According to DFT (r2SCAN), C1 Ge3 Si2 Sn2 (space group Cm, No. 8) has a mean distance from Sn to its nearest neighbour of 2.275 Å.